DFT results

At the r2SCAN+rVV10 level, monoclinic Ba3Sn2P4 (P21/c, #14) shows a mean Bader charge on barium atoms of 1.37 e, a mean Bader charge on tin atoms of 0.66 e and a mean Bader charge on phosphorus atoms of -1.36 e.